First-principles data

r2SCAN predicts that a Zn atom (bonded to 4 O; 3.68 Å from the defect) at an O vacancy (charge +2; the missing O was bonded to 1 In and 2 Ga; nearest metals Ga at 2.2 Å, In at 2.3 Å, Ga at 2.4 Å, Ga at 3.4 Å and Zn at 3.5 Å) in non-crystalline In–Ga–Zn oxide with [In]:[Ga]:[Zn] = 2:3:1 (remark: not checked against measurements; a learned potential made the glass; without the cell's charged background, about 0.2 eV higher per unit of positive charge; with the core hole its sign may differ) has an initial-state Zn 1s binding-energy shift (relative to its element's mean in the defect-free film) of -0.03 eV and an initial-state Zn 1s binding-energy shift (relative to the same atom without the defect) of 0.05 eV.